DFT results

r²SCAN+rVV10 gives SrMg2Sn2 (P4/nmm) a density of states within about 0.2 eV of the Fermi level of 0.156 states/eV per atom.